Q: What does r2SCAN+rVV10 give for SnGeO2 [I4mm]?
A: The ΔE relative to the P4/nmm configuration is -1.970 meV atom⁻¹.